Computed values

We ran PBEsol on HSE06 geometries on a Mn–vacancy defect pair (MnGa–VGa) in gallium mononitride (charge +2, spin 5/2, about Cs symmetry, nucleus: Ga with 4 N at 1.92 to 2.00 Å, 3.17 Å from the atom with the most spin, mean of 2 alike) (remark: a state with opposed spins is lower; the ground state is unsure; not a gapped ground state in this method) and found that its ⁶⁹Ga quadrupole coupling constant is 26.2 MHz and its net spin within the atom's Voronoi cell is 0.012 electrons.
When a F–Mg defect pair (FO–MgGa) in monoclinic gallium sesquioxide (charge +1, spin 1/2, on the O site with 3 Ga at a mean 1.91 Å and the Ga site with 6 O at a mean 2.00 Å, about C1 symmetry, nucleus: Ga with 6 O at 1.93 to 2.11 Å, 2.11 Å from the atom with the most spin) is calculated with r2SCAN on HSE06 geometries, the ⁶⁹Ga quadrupole coupling constant is 17.6 MHz and the net spin within the atom's Voronoi cell is -0.006 electrons.